Calculated properties

According to transition-state theory on ωB97M-V//r²SCAN+rVV10, H2 adsorbed on Mo(CO)6-treated amorphous SiO2 (4.1 OH/nm², Mo(CO)5 adsorbed, CO released) (1.45 nm² cell) (remark: not checked against measurements; one patch of a glass that a learned potential made; the slab has a lower form) has a log10 of the rate constant of molecular desorption in s⁻¹ (150 °C) of 11.7, a log10 of the rate constant of molecular desorption in s⁻¹ (250 °C) of 11.7, a log10 of the rate constant of molecular desorption in s⁻¹ (350 °C) of 11.6 and a log10 of the rate constant of molecular desorption in s⁻¹ (450 °C) of 11.5.

At the transition-state theory on r²SCAN+rVV10 level, bis(ethylcyclopentadienyl)ruthenium adsorbed on a full inhibitor layer of benzotriazole (bound by benzotriazole → C6H4N3* + ½ H2; 4.7 per nm²) on clean Cu(111) (1.48 nm² cell) (remark: not checked against measurements; with estimated vibrations) shows a log10 of the rate constant of molecular desorption in s⁻¹ (150 °C) of 12.2.

According to transition-state theory on optB88-vdW//r²SCAN+rVV10, HfI4 adsorbed on a full inhibitor layer of 3-hexyne (bound by hexyne → C6H9* + ½ H2; 3.2 per nm²), less one molecule per cell, on bare Ru(0001) (1.57 nm² cell) (remark: not checked against measurements; it binds more strongly between the inhibitors; with estimated vibrations) has a log10 of the rate constant of molecular desorption in s⁻¹ (150 °C) of 11.2 and a log10 of the rate constant of molecular desorption in s⁻¹ (250 °C) of 12.5.

According to transition-state theory on rev-vdW-DF2//r²SCAN+rVV10, bis(ethylbenzene)molybdenum adsorbed on a full inhibitor layer of ethanol (bound by EtOH → C2H5O* + ½ H2; 6.7 per nm²) on clean W(110) (1.48 nm² cell) (remark: not checked against measurements; with estimated vibrations) has a log10 of the rate constant of molecular desorption in s⁻¹ (150 °C) of 12.2.

According to transition-state theory on rev-vdW-DF2//r²SCAN+rVV10, bis(ethylcyclopentadienyl)ruthenium adsorbed on a full inhibitor layer of aniline (bound by aniline + OH* → C6H6N* + H2O; 3.9 per nm²) on a-Ta2O5 with a surface OH coverage of 4.7 per nm² (1.27 nm² cell) (remark: not checked against measurements; one patch of a glass that a learned potential made; the slab has a lower form; with estimated vibrations) has a log10 of the rate constant of molecular desorption in s⁻¹ (150 °C) of 11.9.

At the transition-state theory on rev-vdW-DF2//r²SCAN+rVV10 level, (1-ethyl-1,4-cyclohexadiene)(ethylbenzene)ruthenium adsorbed on a full inhibitor layer of ethanol (bound by EtOH → C2H5O* + ½ H2; 6.7 per nm²), less one molecule per cell, on bare TiN(100) (1.78 nm² cell) (remark: not checked against measurements; its electronic state is in doubt; with estimated vibrations) shows a log10 of the rate constant of molecular desorption in s⁻¹ (150 °C) of 12.5.

According to transition-state theory on r²SCAN+rVV10, HfCl4 adsorbed on a full inhibitor layer of acetic acid (bound by AcOH + OH* → C2H3O2* + H2O; 5.7 per nm²) on w-CoO(0001) with a bridging OH density of 5.7 × 10¹⁴ cm⁻² (Co native oxide model) (1.40 nm² cell) (remark: not checked against measurements; with estimated vibrations) has a log10 of the rate constant of molecular desorption in s⁻¹ (150 °C) of 12.2.

According to transition-state theory on optB88-vdW//r²SCAN+rVV10, GeCl4 adsorbed on Ge(100)-(2×1):H with one H per dimer atom (1.28 nm² cell) (remark: not checked against measurements) has a log10 of the rate constant of molecular desorption in s⁻¹ (150 °C) of 11.6, a log10 of the rate constant of molecular desorption in s⁻¹ (250 °C) of 12.4 and a log10 of the rate constant of molecular desorption in s⁻¹ (350 °C) of 12.9.